DFT-r2SCAN predicts that dilute Ti substituting for Ta in WC-type tantalum nitride (remark: with a chemical potential of -1.59 eV for the replaced atom) has a solution enthalpy referenced to the pure solute element of -2.22 eV.
r²SCAN+rVV10 gives a single rhodium impurity atom in LaScSb (space group I4/mmm, no. 139) (remark: it replaces Sb; with a chemical potential of -3.01 eV for the replaced atom) a solution enthalpy referenced to the pure solute element of -1.24 eV.
r²SCAN+rVV10 gives dilute Mg substituting for Y in anti-CdCl2-type diyttrium carbide (remark: with a chemical potential of -0.33 eV for the replaced atom) a solution enthalpy referenced to the pure solute element of 0.65 eV.
DFT-r2SCAN gives dilute B substituting for Si in C40 niobium disilicide (remark: with a chemical potential of -0.3 eV for the replaced atom) a solution enthalpy referenced to the pure solute element of 1.36 eV.
DFT-r2SCAN predicts that a single copper impurity atom in Sc<sub>2</sub>RuAl<sub>3</sub> (space group P6<sub>3</sub>/mmc, no. 194) (remark: it replaces Ru; with a chemical potential of -1.65 eV for the replaced atom) has a solution enthalpy referenced to the pure solute element of -0.66 eV.
DFT-r2SCAN gives a dilute S solute in Fe2AlB2 (space group Cmmm) (remark: it replaces Al; with a chemical potential of -0.51 eV for the replaced atom) a solution enthalpy referenced to the pure solute element of 3.08 eV.
r²SCAN+rVV10 gives a single molybdenum impurity atom in Nb<sub>3</sub>Te<sub>4</sub> (space group P6<sub>3</sub>/m, no. 176) (remark: it replaces Nb; with a chemical potential of -0.65 eV for the replaced atom) a solution enthalpy referenced to the pure solute element of 0.26 eV.
DFT-r2SCAN gives a single nickel impurity atom in CuAu-I-type platinum manganese (remark: it replaces Pt; with a chemical potential of -1.32 eV for the replaced atom) a solution enthalpy referenced to the pure solute element of -0.28 eV.
DFT-r2SCAN predicts that a single phosphorus impurity atom in SrRh<sub>2</sub>Ge<sub>2</sub> (space group I4/mmm, no. 139) (remark: it replaces Ge; with a chemical potential of -1.63 eV for the replaced atom) has a solution enthalpy referenced to the pure solute element of -2.23 eV.
DFT-r2SCAN predicts that a dilute Al solute in Sc3CoGa5 (space group P-62m) (remark: it replaces Ga; with a chemical potential of -0.79 eV for the replaced atom) has a solution enthalpy referenced to the pure solute element of -0.87 eV.
DFT-r2SCAN gives a single copper impurity atom in D03 FeCo<sub>3</sub> (remark: it replaces Fe; with a chemical potential of -0.44 eV for the replaced atom) a solution enthalpy referenced to the pure solute element of 0.22 eV.
DFT-r2SCAN predicts that a single nickel impurity atom in orthorhombic dimolybdenum carbide (remark: it replaces Mo; with a chemical potential of -0.08 eV for the replaced atom) has a solution enthalpy referenced to the pure solute element of 1.02 eV.